(101) surface of α-cristobalite SiO2 with a single-silanol density of 4.9 nm⁻², O atom (in C2H7HfO3Zn; bonded to H, Hf and Zn) of the adsorbed product of the step Hf-O-H* + ZnEt2 → Hf-O-ZnEt* + C2H6 (earlier: HfCl4 binds at O-H and loses Cl as HCl, then H2O replaces the grafted group's Cl with OH, releasing HCl (three times)), coverage 0.61 per nm² by PBEsol ΔSCF on r²SCAN+rVV10 geometries (remark: its lab check passed, but had no case like this; the product may have lower forms) → O 1s XPS peak position on a binding-energy scale zeroed at the adsorbate-free surface's vacuum level and calibrated with one measured line 537.90 eV, O 1s binding energy shift relative to the substrate peak -0.04 eV